Calculated properties

r2SCAN with HSE06 band edges predicts that a F atom occupying an O lattice site (FO) in hexagonal YInO3 (#185) (6c site at fractional coordinates (0.31, 0, 0.1), growth optimized for forming this defect) has a formation energy with Fermi level in mid gap of -0.78 eV.
r2SCAN with HSE06 band edges gives a S interstitial (S_{i}) in Dy2ZnS4 (dysprosium zinc sulfide) (#62) (in the growth environment that most promotes this defect) (remark: further charges may be stable) a formation energy with Fermi level in mid gap of 0.85 eV.
r2SCAN+rVV10 with HSE06 band edges predicts that a Se interstitial (Se_{i}) in α-As2Se3 (in the growth environment that most promotes this defect) has a formation energy with Fermi level in mid gap of 1.11 eV.
r2SCAN with HSE06 band edges predicts that O vacancy in bixbyite In2O3 (Ia-3) (in the growth that favours it most) (remark: further charges may be stable) has a formation energy with Fermi level in mid gap of -1.25 eV.
r2SCAN+rVV10 with HSE06 band edges gives interstitial H in CuAsO4 (C2/m) (in equilibrium with the phases into which the crystal would decompose) a formation energy with Fermi level in mid gap of -0.29 eV.
r2SCAN with HSE06 band edges gives a Ti vacancy (VTi) in Ba2ZrTiO6 (barium zirconium titanium oxide) (#225) (in the growth environment that most promotes this defect) (remark: further charges may be stable) a formation energy with Fermi level in mid gap of 3.85 eV.
r2SCAN with HSE06 band edges predicts that a Si atom occupying an Al lattice site (SiAl) in MgAl2S4 (magnesium aluminum sulfide) (#62) (4c site at fractional coordinates (0.41, 0.25, 0.91), growth optimized for forming this defect) (remark: further charges may be stable) has a formation energy with Fermi level in mid gap of 0.13 eV.
r2SCAN+rVV10 with HSE06 band edges gives a Se-on-B antisite defect (SeB) in Tl3BSe3 (#11) (in the growth environment that most promotes this defect) a formation energy with Fermi level in mid gap of 0.91 eV.
r2SCAN with HSE06 band edges gives a N atom occupying a P lattice site (NP) in skutterudite IrP3 (in the growth environment that most promotes this defect) a formation energy with Fermi level in mid gap of 2.77 eV.
r2SCAN with HSE06 band edges predicts that an interstitial H atom (H_{i}) in Mg3ZnO4 (magnesium zinc oxide) (#47) (in the growth environment that most promotes this defect) has a formation energy with Fermi level in mid gap of 1.86 eV.
r2SCAN with HSE06 band edges gives a Si interstitial (Si_{i}) in HT-clinoenstatite MgSiO3 (in the growth environment that most promotes this defect) (remark: further charges may be stable) a formation energy with Fermi level in mid gap of 4.16 eV.
r2SCAN with HSE06 band edges gives a P atom occupying a S lattice site (PS) in FeAsS (#14) (in the growth environment that most promotes this defect) a formation energy with Fermi level in mid gap of 0.35 eV.